DFT results

- TaSn3SSe7 in P3m1, -0.5% biaxial strain parallel to (0001): SCAN density of states within about 0.4 eV of the Fermi level 0.201 states/eV per atom
- CuAgSb2N4 in I-4: SOGGA calculated band gap 0.0 eV
- Mn4Co8ZnIn3 in Pm-3m, +1% biaxial strain parallel to (110): DFT (r2SCAN) (remark: doubtful) volume 13 Å³/atom
- BiSbTe3 in C2/m: mBEEF (remark: doubtful: it includes the strain energy of another functional's geometry) energy of formation -0.1 eV/atom
- Sr3Pd7Cu2 in R-3m, under 2.5 GPa: DFT (PBEsol) density of states within about 0.4 eV of the Fermi level 0.441 states/eV per atom
- K3Ag2AuAs2 in P1: PET-OMat-S (machine-learned potential) bulk modulus 22 GPa
- thallous nitrite in P3_121, biaxially strained by +2.4% in the (0001) plane, cell otherwise fixed: DFT (r2SCAN) calculated band gap 2.0 eV
- Mo3PtB4 in Pmmm: DFT (r2SCAN) longest distance from Pt to its first shell of neighbours 2.374 Å